DFT results

| formula | space group | theory | result |
|---|---|---|---|
| tetragonal InThPo | I4/mmm, no. 139 | GGA-PBEsol | density 10.31 g/cm³; states at Fermi level 0.60 per eV per atom |
| triclinic CsS2 (cesium sulfide) | P1, no. 1 | r2SCAN+rVV10 | density 3.34 g/cm³; cohesive energy 3.16 eV/atom |